First-principles data

Formula	Symmetry	Functional	K_0 [GPa]	experiment
ordered In0.4Ga0.4Al0.2As0.8P0.2	Cm	SevenNet-l3i5 (machine-learned potential)	57	-
IrCu2Al3	Cmmm	PBEsol	168	-
magnesium metagermanate	C2/m	rigid-ion Morse (force field)	124	MgGeO3 (ilmenite, R-3): bulk modulus = 187 GPa (cubic-anvil XRD)
Co4Pd	Immm	MACE-MPA-0 (machine-learned potential)	182	-